Ru(0001), with a quarter layer of O in hcp hollows (2×2), intact adsorbed ZrCp(NMe2)3, coverage 0.99 per nm²
functional: r2SCAN on r2SCAN+rVV10 geometries
Φ (with adsorbate): 3.78 eV

clean NiSi(010) (Pnma setting, b the shortest axis), reacted EtCOOH (split into C3H5O (on Ni and Si) and OH (on Si)), coverage 0.89 × 10¹⁴ cm⁻²
functional: r2SCAN on r2SCAN+rVV10 geometries
remark: the thin slab distorts; the surface is metastable, as it has a lower form; other products may be lower
Φ (with adsorbate): 4.68 eV

adsorbate-free Mo (110) facet, adsorbed product of the step TaCl5 → TaCl4* + Cl*, coverage 0.89 × 10¹⁴ cm⁻²
functional: r2SCAN on r2SCAN+rVV10 geometries
remark: the product may have lower forms
Φ (with adsorbate): 4.38 eV

bare Cu(111), intact adsorbed O3, coverage 1.14 per nm²
functional: r2SCAN on r2SCAN+rVV10 geometries
remark: at best metastable, as a reacted form is lower
Φ (with adsorbate): 5.35 eV

bare NiAl (110) substrate, intact adsorbed AlCl3, coverage 1.08 × 10¹⁴ cm⁻²
functional: r2SCAN on r2SCAN+rVV10 geometries
Φ (with adsorbate): 5.42 eV

adsorbate-free Rh (111) facet, intact adsorbed AlMe2Cl, coverage 1.01 × 10¹⁴ cm⁻²
functional: r2SCAN on r2SCAN+rVV10 geometries
remark: partly dissociated, with a bond stretched by over 18%; at best metastable, as a reacted form is lower
Φ (with adsorbate): 4.87 eV

adsorbate-free Ir (111) facet, intact adsorbed MoF6, coverage 0.98 × 10¹⁴ cm⁻²
functional: r2SCAN on r2SCAN+rVV10 geometries
remark: partly dissociated, with a bond stretched by over 18%
Φ (with adsorbate): 6.60 eV

bare RuAl (110) substrate, reacted SiMe3(NHSiMe3) (split into C5H16NSi2 (on Ru) and CH3 (on Ru)), coverage 1.00 × 10¹⁴ cm⁻²
functional: r2SCAN on r2SCAN+rVV10 geometries
remark: other products may be lower
Φ (with adsorbate): 3.80 eV